{"formula": "Cr3Ti3Si2", "sg": "R32", "xc": "revTPSS", "remark": "doubtful: it includes the strain energy of another functional's geometry", "ΔE_mix vs. Pm-3n Ti3Si and Pm-3n Cr3Si [meV/atom]": 46.09}